First-principles data

At the HISS level, interstitial H near the interface of amorphous Al2O3 on amorphous In3GaZn2O8 (2.8 Å into the amorphous In3GaZn2O8 from interface 1, bonded to 1 O at charge +1, bonded to 1 In + 1 Zn at charge -1) (remark: one site in one model; one charge is only metastable; its depth differs with its charge; the same calculation in HSE06 missed its lab check) shows an E(+1/0) − E_V, with E_V of amorphous In3GaZn2O8 of 5.52 eV.
According to HISS, near-interface oxygen vacancy in a-HfO2/a-In3GaZn2O8 (layer: amorphous HfO2, distance from interface 1: 0.4 Å, bonded atoms: 2 Hf + 1 In + 1 Zn) (remark: one site in one model; a metastable level in HSE06; the same calculation in HSE06 missed its lab check) has an E(+1/0) − E_V, with E_V of amorphous In3GaZn2O8 of 2.19 eV.